Simulation summary

CH3O adsorbed on C2H5-precovered Ru(0001) with 5.9 C2H5 per nm² (slab cell with a surface area of 1.02 nm²) was studied in rev-vdW-DF2, where its minimum adsorbate–surface O–Ru distance equals 2.14 Å, its carbon–hydrogen bond length in the adsorbate equals 1.10 Å and its carbon–oxygen bond length in the adsorbate equals 1.42 Å.